DFT results

amorphous In-Ga-Zn oxide (In:Ga:Zn = 1:1:2), O atom (bonded to 1 In, 1 Ga and 2 Zn; 3.03 Å from the defect) at an O vacancy holding two H (charge 0; as two H on metals; the missing O was bonded to 3 In and 1 Zn; nearest metals In at 2.1 Å, Zn at 2.3 Å, In at 2.5 Å, In at 2.6 Å and Zn at 3.4 Å) | r2SCAN (remark: not checked against measurements; a learned potential made the glass; includes a lasting rearrangement of the glass; with the core hole its sign may differ) | initial-state O 1s binding-energy shift (relative to its element's mean in the defect-free film): 0.21 eV | initial-state O 1s binding-energy shift (relative to the same atom without the defect): -0.05 eV
pair of neutral Mg and Br atoms in vacuum, collision treated classically, repulsive wall only, lowest state found, as a function of relative translational energy | scalar-relativistic ωB97M-V (remark: not checked against measurements; the basis may hold a barely bound electron too tightly) | momentum-transfer cross section (at 300 eV): 1.88 Å² | momentum-transfer cross section (at 1000 eV): 0.932 Å² | momentum-transfer cross section (at 3000 eV): 0.423 Å²
wurtzite AlN with In on 8.33% of the cation sites, (0001) film at +1% biaxial strain, one quasi-random Al44In4N48 cell | LDA (remark: not checked against measurements) | longitudinal sound speed along c at open circuit: 9.92 km/s
the gas-phase ligand exchange Ru(EtCp)(dmpd) + AlH3 → RuH(dmpd) + AlH2(EtCp), dmpd: 2,4-dimethylpentadienyl | PW6B95-D3(BJ)//ωB97X-D3(BJ) (remark: not checked against measurements) | reaction enthalpy at 298 K: 205.6 kJ/mol
a single Co adatom on Cu(100) under 1.5% of biaxial tension | transition-state theory on PBEsol with r²SCAN+rVV10's prefactor (remark: not checked against measurements; the prefactor is assumed, and may be tenfold off) | rate per path of exchange with a surface atom (25 °C): 59 s⁻¹ | rate per path of exchange with a surface atom (100 °C): 8700 s⁻¹ | rate per path of exchange with a surface atom (250 °C): 2.6e+06 s⁻¹ | rate per path of exchange with a surface atom (400 °C): 6.2e+07 s⁻¹
(111)-oriented Si slab with one Si-H bond per top atom, to which 0.9 HCl per nm² is then added, recoil ejection of Cl from the surface, PKA: Cl with 1 Cl–Si bond to the surface, depth from topmost atom: 0.15 Å, E<sub>PKA</sub> = 4.902 eV, direction: outward normal, cell: 1.15 nm², temperature: 0 K, one trajectory | r²SCAN molecular dynamics | rise of the Cl (at 10.28 fs): 0.51 Å | rise of the Cl (at 22.81 fs): 1.04 Å | rise of the Cl (at 38.21 fs): 1.56 Å | rise of the Cl (at 55.81 fs): 2.02 Å | rise of the Cl (at 80.01 fs): 2.53 Å
RhAl (Pm-3m) | r2SCAN (remark: not checked against measurements) | bulk ballistic conductance per area at 300 K (along [001]): 0.469 ×10¹⁵ S/m²
ligand exchange [MoOCl(OH)<sub>2</sub>(H<sub>2</sub>O)<sub>2</sub>] + Cl⁻ + H⁺ ⇌ [MoOCl<sub>2</sub>(OH)(H<sub>2</sub>O)<sub>2</sub>] + H<sub>2</sub>O in water | ωB97M-V/C-PCM//B3LYP-D4 with no outer waters and a literature proton hydration energy (remark: not checked against measurements, and ωB97M-V/SMD's mean absolute error on binding constants is 8.1 log units) | log10 of the equilibrium constant at 25 °C: 0.8
amorphous HfO<sub>2</sub> with 7.5 HF nm⁻² adsorbed on the clean surface, simulation cell with a 1.20 nm² cross-section parallel to the surface | r²SCAN+rVV10 (remark: a rebuilt layer, which a real surface needn't reach; from a provisional projection; one patch of a glass that a learned potential made) | mean ICOHP of the intact back bonds to O before the modification (surface Hf bonded to 1 F of the added atoms): -4.92 eV | mean ICOHP of the intact back bonds to O after the modification (surface Hf bonded to 1 F of the added atoms): -4.61 eV
gaseous VOBr3, name: tribromooxovanadium | ωB97M-V//ωB97X-D3(BJ) | V 3d share of the extra electron's orbital in the relaxed anion: 71 % | Br 4p share of the extra electron's orbital in the relaxed anion: 24 % | root-mean-square radius of the extra electron's orbital in the relaxed anion: 1.5 Å
polar orthorhombic (Pca21) Hf<sub>0.5</sub>Zr<sub>0.5</sub>O<sub>2</sub> with Sc on 6.25% of the cation sites and compensating vacancies on 1.56% of the O sites, +2% biaxially strained (001) film, disorder represented by a single Hf<sub>15</sub>Zr<sub>15</sub>Sc<sub>2</sub>O<sub>63</sub> SQS, concerted polarization flip via Pbcm as the oxygens pass between cations from one side of their plane to the other | PBEsol (remark: the same calculation in r2SCAN+rVV10 missed its lab check; real films switch at far lower fields) | intrinsic coercive field from the path's steepest slope (forward): 16.4 MV/cm | intrinsic coercive field from the path's steepest slope (backward): 16.1 MV/cm
amorphous In-Ga-Zn-O (In:Ga:Zn = 3:2:1), O atom (bonded to 3 In at 2.10 to 2.14 Å), quenched structure 1, no defects | r2SCAN (remark: such values missed their lab check; a learned potential made the glass) | quadrupole coupling C_Q of ¹⁷O: 5.33 MHz | field-gradient asymmetry η: 0.24
bare Mo(110), ordered monolayer of the phosphonic acid C10H6F17O3P (R-PO(OH)2 → RPO3* + H2, R = 1H,1H,2H,2H-perfluorodecyl), 3.58 molecules per nm², 1 per cell | rev-vdW-DF2 (remark: this kind of calculation missed its lab check; such tilts were far too large) | tilt of the tails from the surface normal: 13 degrees
perovskite SrTiO3, (001) film at 0% biaxial strain, space group Cc | PBEsol (remark: not checked against measurements; its symmetry isn't settled) | theoretical band gap: 2.12 eV
gaseous tetraisopropoxotitanium (Ti(OiPr)4), Ti atom (bonded to 4 O), gas phase, single molecule | RPBE ΔSCF on r²SCAN+rVV10 geometries (remark: less sure for a transition metal in a compound) | core-level Ti 2p3/2 binding-energy shift (relative to Ti bonded to 4 Cl in gaseous TiCl4): -2.60 eV
bond-breaking step SiH<sub>4</sub>* → SiH<sub>3</sub>* + H* on chlorine-precovered rhodium (111), 7.0 Cl nm⁻², 1.01 nm² of surface per periodic cell | harmonic transition-state theory on RPBE//rev-vdW-DF2 (remark: an adsorbed state may be short-lived; it may split as it lands) | log10 of the forward rate constant in s⁻¹ (200 °C): 12.4 | log10 of the forward rate constant in s⁻¹ (300 °C): 12.5 | log10 of the forward rate constant in s⁻¹ (400 °C): 12.5
InGaZnO<sub>4</sub> (P2/m), nearest-neighbor Si<sub>Ga</sub>–Li<sub>Zn</sub> pair, Ga and Zn ordered in rows, charge +1, spin 1/2, about C1 symmetry, nucleus: Li with 4 O at 1.92 to 2.11 Å, part of the defect, 2.02 Å from the atom with the most spin | r²SCAN on HSE06 geometries | isotropic ⁷Li hyperfine coupling a: -2.98 MHz | axial ⁷Li hyperfine coupling b (A∥ = a + 2b): 2.16 MHz | quadrupole coupling eQVzz/h of ⁷Li: 0.13 MHz | net spin on the atom (in its Voronoi cell): -0.006 electrons
gaseous SnH3(NEt2), name: (diethylamido)trihydridotin | ωB97M-V//ωB97X-D3(BJ) | change in the cation's energy on relaxing from the neutral's geometry: -0.56 eV
fluorinated α-Al<sub>2</sub>O<sub>3</sub> (0001) surface with an F coverage of 10.2 nm⁻², top Al atom (originally bonded to 3 F and 3 O) carrying 3 CH3 (the surface has 3 F fewer), for a reconstructed variant of the surface, lateral cell area 1.37 nm² | r²SCAN+rVV10 (remark: a state may be metastable; the starting site has a lower form; the surface has many rebuilt forms, and lower ones may exist) | Bader charge of the Al atom: 2.43 e | total Bader charge of the ligands: -2.28 e | outward displacement of the Al atom: 0.58 Å | length of the Al atom's shortest bond to the surface: 1.83 Å | number of the Al atom's remaining bonds to the surface: 1
a-Si<sub>3</sub>N<sub>4</sub> slab terminated by NH<sub>2</sub> (4.3 nm⁻²) and NH (4.3 nm⁻²), reaction N-H* + Mo(PhEt)2 → N-Mo(PhEt)(PhEt·H)* (Mo(PhEt)2 = bis(ethylbenzene)molybdenum), cell footprint 1.16 nm² | rev-vdW-DF2//r²SCAN+rVV10 (remark: r2SCAN+rVV10 missed its lab check on barriers; a lower path may exist; crowded by its periodic images; its edge-sharing tetrahedra may be unusually reactive; one patch of a glass that a learned potential made; the slab has a lower form) | activation barrier (from the adsorbed state): 1.88 eV
monoclinic Ga<sub>2</sub>O<sub>3</sub>, Mn<sub>Ga</sub> defect, charge 0, spin 2, on the Ga site with 6 O at a mean 2.00 Å, about C1 symmetry, nucleus: Mn with 6 O at 1.92 to 2.21 Å, part of the defect and with the most spin | r²SCAN on HSE06 geometries | net spin on the atom (in its Voronoi cell): 3.726 electrons
α-cristobalite SiO2(101) with 4.9 single silanols per nm², reaction O-HfCl3* + H2Se → O-HfCl2(SeH)* + HCl (co-reactant's ligand exchange; following O-H* + HfCl4 → O-HfCl3* + HCl; the grafted Hf is bonded to one O and one OH of the surface), 1.63 nm² cell | rev-vdW-DF2//r²SCAN+rVV10 (remark: not checked against measurements) | adsorption energy before reaction (negative if bound): -0.44 eV | reaction energy (from the separated reactants to the separated products): 0.59 eV | reaction energy (from the separated reactants to the separated products, at the best site found): 0.52 eV | reaction energy (from the separated reactants to the adsorbed products, before desorption): 0.27 eV | desorption energy of the gaseous product: 0.32 eV
defect complex of an oxygen vacancy and an added hydrogen atom near the a-HfO<sub>2</sub>/a-InGaZnO<sub>4</sub> heterointerface, 2.4 Å from interface 1 on the amorphous InGaZnO<sub>4</sub> side | HISS (remark: one site in one model; includes a wider rearrangement of the stack; a lower structure may be missing; the passivant doesn't stay bonded at the defect; its depth differs with its charge; not checked against measurements) | passivation reaction energy (negative if exothermic) exchanging atoms with H2 molecules (Fermi level at mid-gap of amorphous InGaZnO4): -2.38 eV
polar orthorhombic (Pca21) Hf0.5Zr0.5O2 with Lu on 12.5% of the cation sites and compensating vacancies on 3.12% of the O sites, stress-free, one quasi-random Hf14Zr14Lu4O62 cell, single domain, axis 1 the long one and 3 along the polarization as counted from fluorite | HSE06 (remark: not checked against measurements; functionals disagree widely) | piezoelectric constant d33: -0.2 pm/V | piezoelectric constant d33,f of a clamped film (along c): -0.77 pm/V